First-principles data

chalcopyrite CGSe, (001) plane strained biaxially by +1.6%, remaining dimensions unchanged / PET-OMAD-S (machine-learned potential) / energy relative to the unstrained structure 4.777 meV/atom / mean biaxial stress (tension positive) 2.150 GPa
lithium hexafluoroarsenate(V) (space group R$\bar{3}$), -3% [11$\bar{2}$0] uniaxial strain, lateral dimensions fixed / PBEsol / energy relative to the unstrained structure 1.441 meV/atom / uniaxial stress σ (positive in tension) -1.081 GPa
Ta$_3$Nb$_3$Ge$_2$ (space group R32), +0.75% strain applied along the [0001] axis / PET-OMAD-S (machine-learned potential) / energy relative to the unstrained structure 0.466 meV/atom / uniaxial stress σ (positive in tension) 1.178 GPa
ScInN$_2$ (space group C2/m), under biaxial strain of -1.5% in the (001) plane / PET-MAD-S 1.6 (machine-learned potential) / energy relative to the unstrained structure 6.567 meV/atom / mean biaxial stress (tension positive) -6.067 GPa
Pb2SSe (space group P4/mmm), +1% uniaxial strain along [001] / LAK / energy relative to the unstrained structure 0.943 meV/atom / uniaxial stress σ (positive in tension) 1.019 GPa
MnFe$_6$Co (space group P4/mmm), under biaxial strain of -1% in the (001) plane / MEAM (force field) / energy relative to the unstrained structure 1.363 meV/atom / mean biaxial stress (tension positive) -1.821 GPa
Pb5S3Te2 (space group I4/mmm), +1.5% biaxial strain in the (110) plane / LAK / energy relative to the unstrained structure 4.423 meV/atom / mean biaxial stress (tension positive) 1.391 GPa
GeSiN2O (space group Cc), -3% biaxial strain in the (001) plane / PBE (remark: doubtful) / energy relative to the unstrained structure 18.27 meV/atom
GaAlPAs (space group Pmm2), -2.4% [010] uniaxial strain, lateral dimensions fixed / GFN1-xTB (tight binding) / energy relative to the unstrained structure 4.921 meV/atom / uniaxial stress σ (positive in tension) -3.064 GPa
A15 Nb$_3$Sb, +1.6% strain applied along the [001] axis / PBE / energy relative to the unstrained structure 3.742 meV/atom / uniaxial stress σ (positive in tension) 4.080 GPa
BiSbS$_3$, nanosheet, biaxially strained in plane by +2.4% / PBEsol / energy relative to the unstrained structure 5.208 meV/atom / mean normal membrane stress (tension positive) 1.368 N/m
Al$_3$AsSb$_2$ (space group P3m1), under biaxial strain of +3% in the (11$\bar{2}$0) plane / LDA / energy relative to the unstrained structure 18.39 meV/atom / mean biaxial stress (tension positive) 3.609 GPa
stishovite (silicon(IV) oxide) (space group P4$_2$/mnm), +3% strain applied along the [110] axis / BKS (force field) / energy relative to the unstrained structure 12.17 meV/atom / uniaxial stress σ (positive in tension) 16.34 GPa
cubic germanium(II) telluride (space group Fm$\bar{3}$m), under biaxial strain of +3% in the (001) plane / MACE-MPA-0 (machine-learned potential) / energy relative to the unstrained structure 20.04 meV/atom / mean biaxial stress (tension positive) 3.661 GPa
Al$_4$Se$_3$S (space group P3m1), under biaxial strain of +1.5% in the (0001) plane / PBE+D3(BJ) / energy relative to the unstrained structure 3.717 meV/atom / mean biaxial stress (tension positive) 1.681 GPa
GaAl$_2$P$_3$ (space group C222), (010) plane strained biaxially by -3%, remaining dimensions unchanged / GFN1-xTB (tight binding) / energy relative to the unstrained structure 20.11 meV/atom / mean biaxial stress (tension positive) -5.382 GPa
TaSnTe4, sheet, +2% biaxial strain in its plane / PBEsol / energy relative to the unstrained structure 6.731 meV/atom / mean normal membrane stress (tension positive) 1.097 N/m
lanthanum yttriate (space group P3m1), +0.75% strain applied along the [0001] axis / PBEsol / energy relative to the unstrained structure 0.221 meV/atom / uniaxial stress σ (positive in tension) 0.812 GPa
RuW2NbO8 (space group Cmmm), +4.5% uniaxial strain along [001], other dimensions held / PBEsol / energy relative to the unstrained structure 24.26 meV/atom / uniaxial stress σ (positive in tension) 15.62 GPa
rock-salt stannous sulfide (space group Fm$\bar{3}$m), under biaxial strain of +1% in the (001) plane / SevenNet-l3i5 (machine-learned potential) / energy relative to the unstrained structure 2.090 meV/atom / mean biaxial stress (tension positive) 1.313 GPa
boron nitride, nanosheet, biaxially strained in plane by +0.8% / Tersoff (force field) / energy relative to the unstrained structure 3.834 meV/atom / mean normal membrane stress (tension positive) 2.788 N/m
CoNi$_3$Si$_8$ (space group Pm$\bar{3}$m), (001) plane strained biaxially by +1%, remaining dimensions unchanged / GFN1-xTB (tight binding) / energy relative to the unstrained structure 2.036 meV/atom / mean biaxial stress (tension positive) 2.095 GPa
HfSn$_3$S$_8$ (space group P2/m), under biaxial strain of +0.5% in the (001) plane / PBE+D3(BJ) / energy relative to the unstrained structure 0.472 meV/atom / mean biaxial stress (tension positive) 0.728 GPa
CdSnSi$_2$O$_7$ (space group C2), under biaxial strain of -0.75% in the (001) plane / MACE-MPA-0 (machine-learned potential) / energy relative to the unstrained structure 0.863 meV/atom / mean biaxial stress (tension positive) -1.493 GPa